Computed values

CdLuMg (P63/mmc, #194)
functional: DFT-r2SCAN
mass per unit volume: 7.31 g/cc
energy relative to the most stable decomposition products: 12 meV atom⁻¹
energy of cohesion: 2.57 eV atom⁻¹
DOS at EF: 0.67 per eV per atom